Computed values

AlFe₆Ga₃V₂ (Immm, orthorhombic) by MACE-MPA-0 (machine-learned potential) -> bulk modulus B 181 GPa
Ba2In2O5 (P4/mmm) by PBEsol -> bulk modulus B 105 GPa
CInTiV (P-3m1, trigonal) by PET-OMAD-S (machine-learned potential) -> bulk modulus B 136 GPa
RhSn (P6₃/mmc, hexagonal) by PET-OMAD-S (machine-learned potential) -> bulk modulus B 140 GPa
AlBNAs (Pmm2) by HSE06 -> bulk modulus B 142 GPa
BaCSnSr₂ (P4/mmm, tetragonal) by HSE06 -> bulk modulus B 37 GPa
Rh2CoNi (C2/m) by PBEsol -> bulk modulus B 246 GPa
CdHgMg₂Te₄ (Pm, monoclinic) by MACE-MPA-0 (machine-learned potential) -> bulk modulus B 20 GPa
O₈Rb₃Ta (I-42m, tetragonal) by PBEsol -> bulk modulus B 32 GPa
LiO₂Ta (P6₃/mmc, hexagonal) by MACE-MPA-0 (machine-learned potential) -> bulk modulus B 172 GPa
AsLiNaRb (R3m, rhombohedral) by PET-OMat-S (machine-learned potential) -> bulk modulus B 14 GPa
AlIn₄PSb₄ (I-4m2, tetragonal) by PBEsol -> bulk modulus B 48 GPa
Ag2ZnCl4 (I-42m) by HISS+SOC -> bulk modulus B 14 GPa
LaScO3 (P21/m) by r2SCAN -> bulk modulus B 101 GPa
AlAs₂GaIn₂Sb₂ (Pm, monoclinic) by PBEsol -> bulk modulus B 53 GPa
FI₂Y (P6₃/mmc, hexagonal) by vdW-DF3-opt1 -> bulk modulus B 29 GPa